First-principles data

MnFe6CoB4 in Cmm2, neutral Mn-on-B antisite (MnB) (next to 2 B, 2 Co, 4 Fe and 2 Mn), cell size N_atoms = 36 by r2SCAN+rVV10 (remark: doubtful) -> electronic DOS in a window of about ±0.4 eV centered on the Fermi energy 0.517 states/eV per atom, degree of spin polarisation around E_F -30.66 %, total magnetic moment per cell 50.68 Bohr magnetons, maximum local spin moment 2.699 Bohr magnetons
Ba2FeWO6 double perovskite in Fm-3m, substitutional Bi impurity at the Fe site (BiFe), on 1 of 4 sublattice sites by PBEsol -> substitution energy 2.7 eV
BaAgSbSe3 (010) in P2_1/m, 10.6 Å thick layer by HSE06 -> calculated direct gap E_g,dir 1.608 eV
Pt2NiAl3 in R3m, neutral native Al interstitial (Al_i), 24-atom supercell, referenced to the pure elements by MACE-MPA-0 (machine-learned potential) -> defect formation enthalpy ΔH_f -2.6 eV